Simulation summary

| formula | case | theory | remark | result |
|---|---|---|---|---|
| InGaZnO4 quenched into the amorphous state at 270 K ps⁻¹ | H atom (of a hydroxyl; nearest O at 0.972 and 2.50 Å; its O has In at 2.15 Å (which has 5 O), In at 2.19 Å (6 O)) at interstitial H (charge +1; as a hydroxyl; nearest metals Zn at 2.6 Å, In at 2.6 Å, In at 2.7 Å, Ga at 3.4 Å and Ga at 3.4 Å) | HSE06 on r²SCAN geometries | such values missed their lab check, which had only other elements; a learned potential made the glass | ²H quadrupole coupling C_Q (eQV_zz/h) 0.286 MHz; asymmetry parameter of the nuclear quadrupole interaction 0.02 |
| alpha-quartz SiO2 | C_i center, global-minimum configuration found for each charge state | DD-r²SCAN | not checked against measurements | relaxation volume for q = -2, E_F at the VBM 7.3 Å3; relaxation volume (charge state -2, electron reservoir at the CBM) -34.0 Å3; dΔE_f/dε for (001) in-plane biaxial strain (positive in tension), q = -2, ε_F = 0 at the VBM -71 meV/%; strain derivative of the defect formation energy for uniaxial stress along [100] (tensile strain positive), charge state -2, E_F at the VBM, minimum over defect orientations -73 meV/%; formation energy change per unit tensile strain under [100] uniaxial stress, highest value over orientations, q = -2, E_F at the valence band maximum -1 meV/% |